First-principles data

A sulfur substitutional on oxygen (S_O) in monoclinic HfO2 in P2_1/c (site 4e at 0.43 0.17 0.66, in the growth that favours it most) was studied in r2SCAN with HSE06 band edges (remark: further charges may be stable), where its formation energy with the Fermi level at midgap equals 2.17 eV.
Within r2SCAN with HSE06 band edges, hydrogen in an interstitial position (H_i) in ordered In0.25Ga0.75N in P3m1 (in the growth that favours it most) is found to have a formation energy (charge +1, Fermi level at VBM) of 0.04 eV, a formation energy (charge 0, Fermi level at VBM) of 1.89 eV and a formation energy (charge -1, Fermi level at VBM) of 4.36 eV.